First-principles data

| Compound | Space group | Theory | Formation energy [eV/atom] |
|---|---|---|---|
| monoclinic GaSc2AlN4 | C2/m | PET-OMAD-S (machine-learned potential) | -1.39 |
| tetragonal CdBi2S4 | I-42d | GGA-PBE | -0.38 |